We ran r²SCAN on O_i near the a-HfO$_2$/a-In$_3$GaZn$_2$O$_8$ interface (4.3 Å into the amorphous In3GaZn2O8 from interface 2, bonded to 1 In + 2 O at charge +2, bonded to 3 In + 1 Zn at charge -2) (remark: one site in one model; the glass itself may hold the carrier; includes a wider rearrangement of the stack; not converged with the cell's size; the same calculation in HSE06 missed its lab check) and found that its transition level above valence band of amorphous In3GaZn2O8 (0/-2) is 0.42 eV.